Computed values

| formula | system | functional | remark | desorption energy of the etch product [eV] |
|---|---|---|---|---|
| amorphous HfO2 surface with an F coverage of 6.7 nm⁻² | reaction Hf(hfac)4* → Hf vacancy + Hf(hfac)4(g) at a top Hf atom (originally bonded to 5 F and 1 O), 1.19 nm² supercell | HSE06-D3(BJ)//r2SCAN+rVV10 | not checked against measurements; a state may be metastable; crowded by its periodic images; one patch of a glass that a learned potential made; the surface is metastable, as it has a lower form | 2.41 |